Computed values

Formula & Space group & Theory & Hole effective mass (harmonic mean over directions) [m0] \\
\hline
Al2 Ba1 O6 Sn1 & P3̄m1 & r²SCAN+D3(BJ) & 2.927 \\